{"compound": "TlPb2Cl7", "space_group": "C2/m", "method": "PBEsol, on the structure from r2SCAN+rVV10, of the electrons alone, at long wavelengths", "n_PBEsol": 2.177, "PBEsol birefringence": 0.261}